Q: What does r²SCAN give for the C–S complex (C_Si–S_Si) in Si (charge 0, C3v symmetry, local vibrational mode: the only one, 2-fold degenerate)?
A: The harmonic frequency is 789 cm-1, the harmonic mode frequency ω (64-site supercell, Brillouin zone sampled at one point) is 796 cm-1 and the vibrational frequency in the harmonic approximation with the defect's C labelled as ¹³C rather than ¹²C is 764 cm-1.

Q: What does r2SCAN+rVV10 give for the band of the wag of CH2 bonded to C and S (mixed with the rock of CH3 bonded to C; one mode per cell) at the reacting site after the step EtSH → SEt* + H* (EtSH dissociates at a bond to H) on bare Cu(111) surface (slab model with a cell area of 0.9 nm²) (remark: such values missed their lab check in r2SCAN+rVV10; the product may have lower forms)?
A: The harmonic vibrational frequency is 1247 cm-1 and the harmonic frequency with H replaced by D is 992 cm-1.